Ruddlesden-Popper rubidium tetrachlorocadmate / r²SCAN+rVV10 / volumetric mass density: 3.28 g/cc / energy above the convex hull of competing phases: 16 meV/atom / atomisation energy per atom: 3.13 eV/atom
Sr2P2Se6 [P21/c] / r²SCAN+rVV10 / volumetric mass density: 4.43 g/cc / atomisation energy per atom: 3.86 eV/atom
CsAlPo2 [I4/mcm] / r²SCAN+rVV10 / volumetric mass density: 6.16 g/cc / energy above the convex hull of competing phases: 12 meV/atom / atomisation energy per atom: 3.10 eV/atom
UOTe (uranium oxytelluride) [#129] / DFT (r2SCAN) / volumetric mass density: 10.19 g/cc / atomisation energy per atom: 5.93 eV/atom / electronic density of states at the Fermi level N(EF): 0.23 per eV per atom [expt.: density 10.55 g/cm³ (tetragonal)]
YGaSe2 [R-3m] / DFT (r2SCAN) / volumetric mass density: 4.95 g/cc / energy above the convex hull of competing phases: 136 meV/atom / atomisation energy per atom: 4.41 eV/atom
matlockite-type bismuth oxybromide / r²SCAN+D4 / volumetric mass density: 7.97 g/cc / energy above the convex hull of competing phases: -79 meV/atom [expt.: density 8.082 g/cm³ (tetragonal, E0_1 type)]
ScCu2Si2 [#139] / BEEF-vdW / volumetric mass density: 5.11 g/cc / electronic density of states at the Fermi level N(EF): 0.22 per eV per atom
Pb3Ti7O20 [Cmmm] / r²SCAN+rVV10 / volumetric mass density: 6.23 g/cc / atomisation energy per atom: 5.99 eV/atom
MgIr3 [#139] / DFT (r2SCAN) / volumetric mass density: 17.33 g/cc / atomisation energy per atom: 5.96 eV/atom / electronic density of states at the Fermi level N(EF): 0.535 per eV per atom
Ca2TiS4 [#65] / DFT-PBEsol / volumetric mass density: 2.62 g/cc
MoNi2As3 [#187] / DFT (r2SCAN) / volumetric mass density: 8.17 g/cc / energy above the convex hull of competing phases: 11 meV/atom / atomisation energy per atom: 4.22 eV/atom / electronic density of states at the Fermi level N(EF): 0.37 per eV per atom
Sr2CaTeO6 [C2/m] / DFT (r2SCAN) / volumetric mass density: 5.22 g/cc / energy above the convex hull of competing phases: 6 meV/atom / atomisation energy per atom: 5.11 eV/atom